Task: estimate the TASK result for Hg3Zn3Se5Te (P3m1).
Answer: hole mass (harmonic mean over directions) 0.274 m_e

Q: What does PET-OMat-S (machine-learned potential) give for orthorhombic ordered CuIn$_{0.5}$Ga$_{0.5}$Te$_2$ (Pmm2, no. 25)?
A: The volume is 29.7 Å³ per atom.

Task: estimate the DFT (PBEsol) result for cubic CrAu$_3$ (Pm$\bar{3}$m, no. 221) (biaxially strained by +2% in the (001) plane, cell otherwise fixed).
Answer: mean distance to the nearest neighbour 2.886 Å, shortest distance from Cr to its first shell of neighbours 2.886 Å and longest distance from Cr to its first shell of neighbours 2.915 Å

Q: What does PET-OMat-S (machine-learned potential) give for tetragonal GdPt$_3$Ge (P4mm, no. 99) (remark: without LO-TO splitting)?
A: The highest zone-center phonon frequency is 293 cm⁻¹.